Calculated properties

| formula | system | theory | remark | net Pt growth per cycle (400 °C) [atoms/nm²] |
|---|---|---|---|---|
| thermal ALD of Pt on Pt(111) using sequential pulses of Pt(acac)2, NH$_3$ and H$_2$ | doses: 10 Pa for 2 s then 100 Pa for 10 s then 100 Pa for 10 s, with 5 s purges, acac: acetylacetonate | a mean-field microkinetic model on optB88-vdW//rev-vdW-DF2 (worse than guessing on published processes) | this model missed its lab check; the model has no sink for the precursor's carbon, so any that stays limits growth; unlimited, CVD-like growth from an endless supply of gas, with solid C favoured | 3.7 |